First-principles data

crystal	space group	system	theory	remark	result
Ru at the Σ13 (431)[-111] symmetric tilt grain boundary in bcc Mo	-	solute at its minimum-energy site, area per solute 1.01 nm²	DFT-r2SCAN	-	shortest Ru-Mo distance from the solute 2.47 Å; net Bader charge of the Ru solute -1.00 e; V_Vor(Ru solute) 15.3 Å^3
gaseous Ir(O2CH)3	-	name: tris(formato)iridium	binary-encounter-Bethe (BEB) theory on Hartree-Fock orbitals with an ωB97M-V threshold	not checked against measurements; Hartree-Fock's electronic state may differ from DFT's	Maxwell-averaged electron ionisation rate coefficient ⟨σv⟩ at T_e = 2 eV 2.3e-16 m³/s; Maxwell-averaged electron ionisation rate coefficient ⟨σv⟩ at T_e = 3 eV 2e-15 m³/s; Maxwell-averaged electron ionisation rate coefficient ⟨σv⟩ at T_e = 5 eV 1.5e-14 m³/s; Maxwell-averaged electron ionisation rate coefficient ⟨σv⟩ at T_e = 10 eV 9.4e-14 m³/s
H-passivated Si0.75Ge0.25(001)-2×1, except at the reaction site, pseudomorphic to Si with −1.0% in-plane strain	-	reaction SiH2Cl2(g) → SiH2Cl* + Cl* (dissociative adsorption) at the two atoms of one dimer (bare Si and bare Si), cell cross-section 2.36 nm² parallel to the surface	RPBE//r2SCAN+rVV10	not checked against measurements; one random arrangement of the alloy	binding energy before reaction (negative if bound) 0.13 eV; overall reaction energy, from the separated reactants to the product -1.62 eV
InGaZnO4	P2/m, No. 10	In_i, ordered cation sublattice, most stable configuration taken separately for each charge state	DD-r2SCAN	not checked against measurements	relaxation volume at charge +3, Fermi level at the top of the valence band 30.1 Å^3; Ω_rel for q = +3 with E_F at the conduction-band minimum 41.2 Å^3; formation energy shift per percent of tensile biaxial (001) strain, q = +3, at E_F = E_V 212 meV/%; slope of defect formation energy vs. tensile strain, uniaxial stress along [100], charge +3, Fermi level at the valence band edge 3 meV/%
Si(100)-(2×1) surface made up of H–Si–Si–OH dimers with all OH groups on one side of the row	-	band of the symmetric C-H stretch of CH3 bonded to C (3 modes per cell) at the reacting site after the step O-H* + Hf(NEtMe)4 → O-Hf(NEtMe)3* + HNEtMe, cell covering 1.2 square nanometres	r2SCAN+rVV10	the product may have lower forms	mean internuclear distance r of the bonds taking part in the stretch 1.094 Å; longitudinal interatomic force constant (Cartesian IFC) of the bond 29.7 eV/Å²
stack of monoclinic HfO2(001) between TaN(001) electrodes	-	interface index 2	DFT-r2SCAN	one small model of the interface; the same calculation in HSE06 failed its lab check	n-type Schottky barrier height (metal Fermi level to oxide CBM) 0.44 eV
RhSi	Pnma, No. 62	bound B–vacancy pair, with the vacancy on the Rh site,, B coordinated by 3 Si and 2 Rh, vacancy formation energy included, B referenced to α-rhombohedral boron and removed Rh to elemental Rh	PBEsol on rescaled r2SCAN geometries	not checked against measurements	solution energy E_sol excluding zero-point energy 3.73 eV
amorphous Si36N22C28H54 (SiCN:H, [H] = 39 at.%)	-	140-atom supercells, 5 samples	rev-vdW-DF2 on r2SCAN+rVV10 geometries	the glass is a bond-switching model	calculated Γ-point bandgap (median, with band-tail states) 3.31 eV
OH-terminated amorphous SiO2 (4.1 OH nm⁻²)	-	reaction O-H* + MoCl5 → O-MoCl4* + HCl, 1.45 nm² slab cell, gas phase at 10 Pa	transition-state theory on optB88-vdW//r2SCAN+rVV10	not checked against measurements; one patch of a glass that a learned potential made; the slab has a lower form	−k_B d ln k_des/d(1/T) of the gaseous product at 250 °C 0.32 eV; log10 of the first-order rate constant for desorption of the gaseous product in s⁻¹ at 250 °C 11.5
gas-phase reaction SnH2(OMe2) → SnH2 + Me2O	-	-	ωB97M-V//PBE0-D3(BJ)	not checked against measurements	BDE_298 64.6 kJ/mol; ΔG_rxn at 298 K and 1 bar 26 kJ/mol; ΔG_rxn at 500 K and 1 bar -1 kJ/mol; ΔG_rxn at 700 K and 1 bar -27 kJ/mol
HCl adsorbed on W(110)-(2×1)-O with 0.5 ML O in threefold hollows	-	adsorbed without dissociation, 0.88/nm²	rev-vdW-DF2	not checked against measurements; at best metastable, as a reacted form is lower in r2SCAN+rVV10	electronic adsorption energy ΔE_ads, exothermic negative -0.29 eV
interstitial hydrogen in amorphous indium gallium zinc oxide (In:Ga:Zn = 2:1:3)	-	q = -1, O–H configuration, O bonds to Ga/Zn/In of 1.83/2.11/2.47 Å, second-shortest H–O distance 1.52 Å	DFT-r2SCAN	a learned potential made the glass; this method's wavenumbers just missed their lab check	harmonic O-H stretching frequency 2713 cm⁻¹; d(O–H) 1.015 Å; net atomic charge of H from Bader analysis 0.63 e
amorphous Ga-Zn-O with Ga:Zn = 1:2	-	O atom (bonded to 1 Ga and 2 Zn; 2.82 Å from the defect) at interstitial H (charge +1; as a hydroxyl; nearest metals Zn at 2.5 Å, Zn at 2.7 Å, Zn at 2.8 Å, Ga at 2.8 Å and Ga at 3.1 Å)	LAK on r2SCAN geometries	such values missed their lab check; a learned potential made the glass; includes a lasting rearrangement of the glass	oxygen-17 quadrupolar coupling C_Q 4.73 MHz
the aqueous cleavage of the Si-Si bond of Si(SiH3)2(OH)-SiH3 (a cluster model of silicon) by F⁻	-	no further explicit waters, etchant at 1 mol/L, associative path	r2SCAN-D4/SMD//B3LYP-D4	this method missed its lab check; with so few waters the separated reactants lie too high, so the etchant seems too reactive	effective activation Gibbs energy at 25 °C (maximum rise above the lowest preceding minimum, reactants included) 30.9 kJ/mol; log10 of the per-bond transition state theory rate in s⁻¹ at 25 °C in 1 M etchant 7.4
bare Au(111)	-	ordered monolayer of the thiol C4H10S (R-SH → RS* + ½ H2, R = butyl)	r2SCAN+rVV10 on rev-vdW-DF2 geometries	not checked against measurements; without the metal adatoms that real thiolates bind; without the herringbone reconstruction; a small difference, which magnifies errors	reaction energy ΔE_r per molecule inserted into the monolayer (from 3.92 to 4.58 molecules/nm², negative if downhill) -0.9 eV; reaction energy ΔE_r per molecule inserted into the monolayer (from 4.58 to 5.49 molecules/nm², negative if downhill) 0.1 eV
Si2Cl6 adsorbed on Si-terminated C54-TiSi2(111)	-	-	detailed balance with unit sticking on optB88-vdW//rev-vdW-DF2	the same calculation in rev-vdW-DF2 missed its lab check on binding energies	log10 of the desorption rate constant in s⁻¹ at 200 °C 10.8; log10 of the desorption rate constant in s⁻¹ at 300 °C 11.8; log10 of the desorption rate constant in s⁻¹ at 400 °C 12.4
Hf substituting for one Si atom at a depth of 0.4 Å in Si-terminated NbSi2(10-12)	-	-	rev-vdW-DF2	this method missed its lab check on pure metals	Hf_Si defect formation energy with chemical potentials from solid Hf and solid Si 0.93 eV; solute segregation energy (zero at the corresponding site 4.1 Å deep, negative where this site is more stable) -0.52 eV
O vacancy with 2 added H atoms near the amorphous SiO2/amorphous InGaZnO4 interface	-	distance from interface 1 into the amorphous InGaZnO4: 3.3 Å	HISS	one site in one model; shallow levels aren't counted; the passivant doesn't stay bonded at the defect; includes a wider rearrangement of the stack	q(E_F = E_VBM), a-InGaZnO4 4 e; q(E_F = E_CBM), a-InGaZnO4 2 e
gaseous InMe2(NHtBu)	-	name: (tert-butylamido)dimethylindium	ωB97M-V//ωB97X-D3(BJ)	-	energy of the relaxed cation relative to the cation at the neutral geometry -0.60 eV
W on Si's site in a stack of amorphous SiO2 between W(110) electrodes with 1.8 more O per nm²	-	2.2 Å from the electrode's outer plane at interface 1, at a site bonded to 4 O, 8.8×10¹³ per cm²	DFT-PBEsol	one site in one model; the defect moves or rebonds away from this site; includes another atom's leaving its site; includes a wider rearrangement of the stack; not checked against measurements	formation energy at the electrode's Fermi level (against bcc W and Si) 2.37 eV
reaction Hf(Cp)* → Hf* + (Cp)* on Hf/N-terminated HfN(100)	-	-	harmonic transition-state theory on r2SCAN+rVV10//rev-vdW-DF2	the same calculation in rev-vdW-DF2 missed its lab check on barriers; the program warned about an electronic state; the saddle has no imaginary mode on a rigid slab; close to its periodic image, so may depend on the cell's size; a much lower path may exist	200 °C forward rate constant, log10(k/s⁻¹) -4.7; 300 °C forward rate constant, log10(k/s⁻¹) -1.7; 400 °C forward rate constant, log10(k/s⁻¹) 0.5; log10 of the reverse rate constant in s⁻¹ at 300 °C, per site at unit coverages 7.1
AlN	-	W_Al, charge +3, defect conc. 1E20 cm-3, w/o free-carrier scattering	HSE06 (partly with r2SCAN force constants) + T-matrix and Boltzmann transport	the same calculation in r2SCAN missed its lab check on dopants that give free carriers; the defect's scattering is probably a little low	average defect scattering rate of 2 THz phonons from the force-constant difference alone 0.44 ns⁻¹; average defect scattering rate of 3 THz phonons from the force-constant difference alone 2.2 ns⁻¹; average defect scattering rate of 4 THz phonons from the force-constant difference alone 6.8 ns⁻¹; average defect scattering rate of 6 THz phonons from the force-constant difference alone 35 ns⁻¹; average defect scattering rate of 8 THz phonons from the force-constant difference alone 110 ns⁻¹; average defect scattering rate of 12 THz phonons from the force-constant difference alone 150 ns⁻¹
amorphous HfO2 with 6.7 F/nm²	-	reaction Hf(C2H5)3* + F* → Hf vacancy + HfF(C2H5)3(g) at a top Hf atom (originally bonded to 5 F and 1 O), simulation cell with a 1.19 nm² cross-section parallel to the surface	RPBE//r2SCAN+rVV10	not checked against measurements; one patch of a glass that a learned potential made; the surface is metastable, as it has a lower form	E_des of the etch product 0.28 eV
gaseous Ge(NMe2)4	-	-	PBE0-D3(BJ)	-	permanent dipole moment 0.01 D; ε_HOMO -5.77 eV; calculated HOMO–LUMO gap 5.52 eV; ZPE 865.4 kJ/mol; standard-state entropy at 298 K 573 J/(mol K); harmonic ν̃ of the most intense IR band 2965 cm⁻¹
gaseous ScCl3(OH2)⁺	-	doublet, cation of: aquatrichloroscandium	ωB97X-D3(BJ)	-	Hirshfeld atomic charge of Sc 0.70 e; lowest Hirshfeld partial charge on any Cl atom -0.14 e; max. Hirshfeld charge on one Cl atom 0.04 e; Hirshfeld charge on the aqua ligand 0.35 e; Sc Hirshfeld spin population 0.00; minimum Cl atomic spin population (Hirshfeld) 0.00
NO adsorbed on Al/Ni-terminated NiAl(110)	-	-	rev-vdW-DF2	this method missed its lab check	adsorbate binding energy (negative = attractive) -2.03 eV; ΔE_form with NH3, H2O and H2 gases as the energy reference 2.18 eV
gas-phase reaction CrO2(NMe2)2 → CrO2H(NMe2) + MeN=CH2	-	-	r2SCAN-D4//PBE0-D3(BJ)	not checked against measurements	one-step activation enthalpy at 298 K 213.4 kJ/mol
the gas-phase dissociative electron attachment e⁻ + RuCl2Br → RuCl2⁻ + Br	-	-	CCSD(T)//ωB97X-D3(BJ)	not checked against measurements	E_th (thermochemical, 0 K) -0.77 eV
Hf in place of one Si atom 0.5 Å below the Si-terminated tetragonal WSi2(112) surface	-	-	rev-vdW-DF2	-	height h of Hf above the top atoms of the bare surface -0.38 Å; displacement Δr of Hf from its nominal lattice site 0.41 Å; d_min(Hf–Si) 2.57 Å; d_min(Hf–W) 2.80 Å; QTAIM charge of Hf 1.24 e; maximum displacement of the host atoms 0.37 Å
gas-phase dissociative electron attachment e⁻ + MePO3H2 → PO(OH)2 + CH3⁻	-	parent molecule: methylphosphonic acid	PBE0-D3(BJ)//ωB97X-D3(BJ)	not checked against measurements	E_th (thermochemical, 0 K) 3.93 eV
gaseous GeCl2I⁻	-	singlet, anion of: dichloroiodogermyl radical	ωB97X-D3(BJ)	-	vibrational wavenumber in the harmonic approximation (mode 1 out of 6, lowest first) 93 cm⁻¹; vibrational wavenumber in the harmonic approximation (mode 2 out of 6, lowest first) 101 cm⁻¹; vibrational wavenumber in the harmonic approximation (mode 3 out of 6, lowest first) 146 cm⁻¹; vibrational wavenumber in the harmonic approximation (mode 4 out of 6, lowest first) 206 cm⁻¹; vibrational wavenumber in the harmonic approximation (mode 5 out of 6, lowest first) 312 cm⁻¹; vibrational wavenumber in the harmonic approximation (mode 6 out of 6, lowest first) 339 cm⁻¹
C	Fd-3m	under a constant hydrostatic pressure of 8 GPa, in tension along [100], other stresses relaxed, stress and strain counted from the hydrostatic state	DFT-r2SCAN	-	length of the most stretched C–C bond at 12.5% tensile strain 1.593 Å; length of the most stretched C–C bond at 15% tensile strain 1.607 Å; length of the most stretched C–C bond at 17.5% tensile strain 1.622 Å; length of the most stretched C–C bond at 20% tensile strain 1.639 Å; length of the most stretched C–C bond at 22.5% tensile strain 1.655 Å; length of the most stretched C–C bond at 25% tensile strain 1.672 Å